Simulation summary

r²SCAN+SOC run on AlGaCuIr [Cmme] finished: density of states within about 0.2 eV of the Fermi energy = 0.082 states/eV per atom
r²SCAN+rVV10 run on Au2CaSi2 [I4/mmm], using the CaAu2Ge2 cell parameters finished: density of states within about 0.2 eV of the Fermi energy = 0.277 states/eV per atom
LDA (VWN) run on ReHfS2Te2 [P3m1] finished: density of states within about 0.2 eV of the Fermi energy = 0.626 states/eV per atom
LDA run on Sc2SbTe [P4/mmm] finished: density of states within about 0.2 eV of the Fermi energy = 0.466 states/eV per atom, mean Fermi speed = 5.616 10⁵ m/s
GFN1-xTB (tight binding) run on niobium disulphide [R-3m] finished: density of states within about 0.2 eV of the Fermi energy = 1.083 states/eV per atom, mean Fermi speed = 1.956 10⁵ m/s
WC run on MoNi3Al2 [P4/mmm] finished: density of states within about 0.2 eV of the Fermi energy = 0.670 states/eV per atom
LDA run on Ni4YSi [Cmmm], using the YNi4Al cell parameters finished: density of states within about 0.2 eV of the Fermi energy = 0.626 states/eV per atom
r²SCAN+D3(BJ)+SOC run on GaIn4N2Sb3 [R3m] finished: density of states within about 0.2 eV of the Fermi energy = 0.161 states/eV per atom